crystal, case, method, remark, transition level above valence band of amorphous La2O3 (0/-1) [eV]
V_O + NH complex near the a-La2O3/a-SiO2 interface, "in the amorphous La2O3, 0.5 Å away from interface 1", HISS, one site in one model; one charge is only metastable; the glass itself may hold the carrier; the same calculation in HSE06 missed its lab check, 5.61